Task: estimate the HSE result for the (010) surface of CaTiN2 in Pmmn (ending in CaTiN2 over CaTiN2, from the bulk band edges).
Answer: VBM depth below vacuum 4.32 eV